Computed values

Formula; Case; Functional; Remark; Result
boron–tungsten neutral-atom pair in isolation; lowest electronic state found, relative to the separate atoms; scalar-relativistic ωB97M-V; "not checked against measurements; lacks spin-orbit coupling, which matters here"; "E_int at R = 1.3 Å 6.352 eV; E_int at R = 1.4 Å 2.342 eV; E_int at R = 1.5 Å -0.016 eV; E_int at R = 1.6 Å -1.136 eV; E_int at R = 1.8 Å -2.266 eV"
manganese–thallium neutral-atom pair in isolation; lowest electronic state found, relative to the separate atoms; scalar-relativistic r2SCAN; "not checked against measurements; lacks spin-orbit coupling, which matters here"; "E_int at R = 1.6 Å 15.58 eV; E_int at R = 1.8 Å 6.222 eV; E_int at R = 2 Å 2.172 eV; E_int at R = 2.2 Å 0.473 eV; E_int at R = 2.4 Å -0.483 eV; E_int at R = 2.6 Å -0.868 eV"
sodium–osmium neutral-atom pair in isolation; lowest electronic state found, relative to the separate atoms; scalar-relativistic LDA; "not checked against measurements; lacks spin-orbit coupling, which matters here"; "E_int at R = 1.5 Å 9.587 eV; E_int at R = 1.6 Å 6.288 eV; E_int at R = 1.8 Å 1.987 eV; E_int at R = 2 Å -0.144 eV; E_int at R = 2.2 Å -1.201 eV; E_int at R = 2.4 Å -1.668 eV"
chlorine–cobalt neutral-atom pair in isolation; lowest electronic state found, relative to the separate atoms; scalar-relativistic LDA; not checked against measurements; "E_int at R = 1.1 Å 32.52 eV; E_int at R = 1.2 Å 18.76 eV; E_int at R = 1.3 Å 9.817 eV; E_int at R = 1.4 Å 3.982 eV; E_int at R = 1.5 Å 0.243 eV; E_int at R = 1.6 Å -2.077 eV"
an isolated pair of neutral B and P atoms; lowest electronic state found, relative to the separate atoms; scalar-relativistic Hartree-Fock; not checked against measurements; "E_int at R = 0.7 Å 84.99 eV; E_int at R = 0.8 Å 56.26 eV; E_int at R = 0.9 Å 37.43 eV; E_int at R = 1 Å 24.02 eV; E_int at R = 1.1 Å 14.51 eV; E_int at R = 1.2 Å 8.118 eV"
an isolated pair of neutral Mn and Rh atoms; lowest electronic state found, relative to the separate atoms; scalar-relativistic PBE0; not checked against measurements; "E_int at R = 0.6 Å 996.0 eV; E_int at R = 0.7 Å 539.1 eV; E_int at R = 0.8 Å 304.0 eV; E_int at R = 0.9 Å 178.2 eV; E_int at R = 1 Å 106.8 eV; E_int at R = 1.1 Å 63.88 eV"
an isolated pair of neutral Mn and Nb atoms; lowest electronic state found, relative to the separate atoms; scalar-relativistic LDA; not checked against measurements; "E_int at R = 0.6 Å 934.9 eV; E_int at R = 0.7 Å 518.7 eV; E_int at R = 0.8 Å 283.7 eV; E_int at R = 0.9 Å 158.2 eV; E_int at R = 1 Å 88.91 eV; E_int at R = 1.1 Å 48.91 eV"
argon–cesium neutral-atom pair in isolation; lowest electronic state found, relative to the separate atoms; scalar-relativistic Hartree-Fock; not checked against measurements; "E_int at R = 0.25 Å 10165.3 eV; E_int at R = 0.3 Å 6668.7 eV; E_int at R = 0.35 Å 4501.2 eV; E_int at R = 0.4 Å 3170.4 eV; E_int at R = 0.45 Å 2317.7 eV; E_int at R = 0.5 Å 1745.0 eV"